Within r2SCAN, Y6NiAl2 [Immm] is found to have a mean atomic volume of 27 Å³ per atom.
BaMo2O4 [P2/c] was studied in r2SCAN+U, where its mean atomic volume equals 16 Å³ per atom.
Li3MnF5 [P21] was studied in PBE, where its heat of formation equals -2.7 eV/atom.
TlNi2SbTe2 [P63/mmc] was studied in r2SCAN, where its heat of formation equals -0.2 eV/atom.
Cs2Cu2ZrTe4 [P42/mcm] (without spin polarization) was studied in PBE, where its mean atomic volume equals 35 Å³ per atom.
Within r2SCAN+rVV10, OsWO2Cl6 [Pc] is found to have a computed band gap of 0.1 eV.
Within r2SCAN+rVV10, Lu2Mn3Se6 [C222] is found to have a computed band gap of 0.3 eV.
Experimentally, SiC (P63mc) has a band gap of 2.86 eV (8H, indirect, exciton gap). Within HSE06, 8H-SiC is found to have a computed band gap of 2.6 eV.